According to PBEsol ΔSCF on r²SCAN geometries, the O_{N}-Si_{Al} associate in wurtzite AlN in P63mc, no. 186 (charge 0, atom: Al with 1 O at 1.81 Å and 3 N at 1.89 to 1.91 Å, 1.8 Å from the defect) (remark: such values missed their lab check, which had only other elements) has an Al 2p XPS chemical shift relative to the defect-free host of 0.18 eV.

At the HSE06-D3(BJ)//r²SCAN+rVV10 level, the etch step (*O)3Si(CF3) + HF(g) + H2O(g) → (*O)2SiF(CF3) + *OH + H2O(g) (HF breaking the Si-O back bond, with H2O as the proton's relay) on SiO2(101) surface in the α-cristobalite phase with a silanol number of 4.9 OH/nm² (single silanols) (supercell cross-section 1.63 nm²) (remark: r2SCAN+rVV10 missed its lab check on barriers; a lower path may exist; the saddle may be that of another motion) shows a ΔE‡ relative to the adsorbed reactants of 1.68 eV and a transition-state energy relative to the separated reactants of 0.36 eV.

At the r2SCAN meta-GGA level, one impact of a neutral 12 eV He atom on clean Si(100)-p(2×2) with buckled dimers (incident along the normal, on a line that passes 1.79 Å from Si at the top and 0.84 Å from Si 1.4 Å below the top, slab at 0 K, at the moment of the greatest force on the projectile) (remark: not checked against measurements; one trajectory, not a mean) shows a potential energy relative to the slab at rest and the projectile at infinity of 5.99 eV.

According to HSE06 hybrid DFT, the point defect Mn_{Hf} in monoclinic HfO2 (charge -1, spin 2, about C1 symmetry, nucleus: Hf with 7 O at 2.04 to 2.25 Å, 3.1 Å from the atom with the most spin) (remark: hardly checked against measurements for such a metal; the isotropic part lacks core polarization) has an isotropic hyperfine coupling constant of ¹⁷⁷Hf of 4.81 MHz and a ¹⁷⁷Hf anisotropic hyperfine parameter b (A∥ = a + 2b) of 0.29 MHz.

At the PBE0-D3(BJ) on r²SCAN+rVV10 geometries level, the reaction Si-H + HF → Si-F + H2 of one molecule with one Si-H bond in hydrogenated amorphous silicon carbonitride (SiCN:H) with 39% H (modelled as Si36N22C28H54) (at one 1.49 Å bond picked for a low transition state, with the attacked Si bonded to 1 H, 2 N and 1 C, and the leaving H to 1 Si) (remark: the same calculation in r2SCAN+rVV10 missed its lab check on reaction energies; the glass is a bond-switching model) shows an E_products − E_reactants (free molecule and empty glass as reactants, byproduct removed to the gas phase) of -1.42 eV.

According to r2SCAN meta-GGA, one added water molecule (whole or as two hydroxyls) in amorphous Ga-Zn oxide (Ga:Zn = 2:1) (at a site beside a void where it rests at charge 0 as two hydroxyls, with O bonded to Ga at 1.87 Å, Zn at 2.12 Å, and O bonded to Ga at 1.92 Å, Zn at 2.05 Å, Zn at 2.16 Å, Fermi level at the conduction band minimum, against water vapour) (remark: a learned potential made the glass; not checked against measurements, and a related check on crystals missed; without dispersion; one site in one model; includes a lasting rearrangement of the glass) has an energy required to form the defect in charge state 0 of -1.15 eV.

According to optB88-vdW//rev-vdW-DF2, CH2C(CH)N_ads → CHC(CH)N_ads + H_ads on silicon-terminated CoSi2(111) (remark: the same calculation in rev-vdW-DF2 missed its lab check) has an activation energy (Ea) relative to the adsorbed reactant state of 1.17 eV.

At the r²SCAN+rVV10//rev-vdW-DF2 level, BF2* → BF* + F* on Mo(110) (remark: not checked against measurements) shows a reaction energy with each species adsorbed separately of -0.61 eV.